Al1 Cr4 Mn1 S8 (space group F-43m, No. 216) by DFT-r2SCAN -> absorption cross section per unit volume of a small sphere in water from 400 to 700 nm 7.3 μm²/μm³, absorption cross section per unit volume of a small sphere in water from 700 to 1350 nm 2.9 μm²/μm³
Cu1 Nb2 (space group P4/nmm, No. 129) by DFT-r2SCAN -> absorption cross section per unit volume of a small sphere in water from 400 to 700 nm 10 μm²/μm³, absorption cross section per unit volume of a small sphere in water from 700 to 1350 nm 3.7 μm²/μm³